[PET-MAD-S 1.6 (machine-learned potential)] La2YScO6 (Amm2, orthorhombic), P = 15 GPa: average volume per atom = 13.6 Å³ per atom